Calculated properties

crystal  system  functional  shortest distance from the molecule's N to an inhibitor's H [Å]  z(Hf, precursor) − z(top heavy atom, undisturbed layer) [Å]  net Bader charge on the adsorbed molecule [e]
clean W(110) surface  tetrakis(dimethylamido)hafnium adsorbed on a full inhibitor layer of N,N-dimethylaniline (bound by PhNMe2 → C8H10N* + ½ H2; 2.0 per nm²), 1.48 nm² cell  r²SCAN+rVV10  2.59  3.0  -0.01